Simulation summary

LuGaO$_3$ (space group Imma) was studied in HSE06 (remark: doubtful), where its hole mass (harmonic mean over directions) equals 1.147 m_e.
Within rev-vdW-DF2, Ga$_4$Se$_3$S (space group P6$_3$mc) (at 4.5 GPa) is found to have a hole mass (harmonic mean over directions) of 0.218 m_e.
Au2N2C2SO (space group Pm) was studied in LDA (remark: doubtful), where its hole mass (harmonic mean over directions) equals 1.902 m_e.
Within PBEsol, MgCd$_4$Zn$_2$Te$_7$ (space group Imm2) (+2% uniaxial strain along [100]) is found to have a hole mass (harmonic mean over directions) of 0.199 m_e, an energy relative to the unstrained cell of 1.633 meV/atom and a uniaxial stress, positive in tension of 0.855 GPa.
Within r2SCAN+rVV10, C$_{16}$H$_4$F$_{10}$N$_4$ (space group P$\bar{1}$) (remark: doubtful) is found to have a hole mass (harmonic mean over directions) of 2.508 m_e.
CH$_7$Al$_3$O (space group P$\bar{1}$) (on the lattice of CH7Ga3O) was studied in r2SCAN+D3(BJ), where its hole mass (harmonic mean over directions) equals 1.189 m_e.
C$_{10}$H$_4$F$_2$O$_2$Se (space group Pnma) was studied in rVV10, where its hole mass (harmonic mean over directions) equals 4.195 m_e, its shear modulus (Hill average) equals 5.21 GPa, its Young's modulus (Hill average) equals 13.98 GPa and its Poisson's ratio (Hill average) equals 0.340.
Within r2SCAN, Ag$_2$HgSiS$_3$Se (space group Cm) is found to have a hole mass (harmonic mean over directions) of 0.959 m_e, a shear modulus (Hill average) of 15.63 GPa, a Young's modulus (Hill average) of 42.69 GPa, a Poisson's ratio (Hill average) of 0.366 and a longitudinal speed of sound in a polycrystal of 3.644 km/s.
Within r2SCAN, MgIn$_2$Se$_2$Te$_2$ (space group C2) (remark: doubtful) is found to have a hole mass (harmonic mean over directions) of 0.331 m_e.
Within rev-vdW-DF2, As$_2$S$_2$Se (space group R$\bar{3}$m) (+1.5% biaxial strain in the (0001) plane) (remark: doubtful) is found to have a hole mass (harmonic mean over directions) of 0.382 m_e.
ScGe$_2$BiTe$_5$ (space group P3m1) (-2% biaxial strain in the (0001) plane) was studied in TASK, where its hole mass (harmonic mean over directions) equals 0.152 m_e.
ZnCdTe$_2$ (space group P$\bar{4}$m2) (+3% uniaxial strain along [110], other dimensions held) was studied in r2SCAN, where its hole mass (harmonic mean over directions) equals 0.222 m_e, its energy relative to the unstrained cell equals 4.823 meV/atom and its uniaxial stress, positive in tension equals 1.742 GPa.